Calculated properties

Q: What does HSE06 on r2SCAN geometries give for Be_Ga at the Ga core of the 90° Shockley partial dislocation in GaAs (space group #216) (Burgers vector 1/6⟨112⟩, line along ⟨110⟩, glide plane (111), core structure: glide set, with the double-period reconstruction, one defect per 16.0 Å of line) (remark: not checked against measurements; includes the potential of a charged line, which depends on the cell)?
A: The transition level above the bulk valence band (+1/-1, at the core) is 0.88 eV.

Task: estimate the r2SCAN result for substitutional Au on the Si site at the 90° Shockley partial dislocation in Si (space group #227) (Burgers vector 1/6⟨112⟩, line along ⟨110⟩, glide plane (111), core structure: glide set, with the double-period reconstruction, one defect per 15.4 Å of line) (remark: not checked against measurements).
Answer: transition level above the bulk valence band (0/-1, at the core) 0.14 eV, transition level above the bulk valence band (+1/0, in the bulk) 0.14 eV and transition level above the bulk valence band (0/-1, in the bulk) 0.50 eV

Task: estimate the r2SCAN result for Mn substituting for Ga at a c-type threading screw dislocation (TSD) in GaN (space group #186) ([0001] Burgers vector, [0001] line, energetically preferred core among those found, defect–defect distance along the line 10.4 Å) (remark: not checked against measurements).
Answer: transition level above the bulk valence band (+1/0, at the core) 1.55 eV, transition level above the bulk valence band (0/-1, at the core) 1.89 eV, transition level above the bulk valence band (+2/+1, in the bulk) 0.42 eV, transition level above the bulk valence band (+1/0, in the bulk) 0.80 eV and transition level above the bulk valence band (0/-1, in the bulk) 1.42 eV

Q: What does HSE06 on r2SCAN geometries give for V_C at the Si-core 90° Shockley partial dislocation on the basal plane in SiC (space group #186) (4H polytype, Burgers vector 1/3⟨1-100⟩, line along ⟨11-20⟩, glide plane (0001), core structure: glide set, with the double-period reconstruction, one defect per 12.3 Å of line) (remark: not checked against measurements)?
A: The transition level above the bulk valence band (+2/+1, in the bulk) is 1.67 eV, the transition level above the bulk valence band (+1/0, in the bulk) is 1.73 eV, the transition level above the bulk valence band (0/-1, in the bulk) is 2.73 eV and the transition level above the bulk valence band (-1/-2, in the bulk) is 2.74 eV.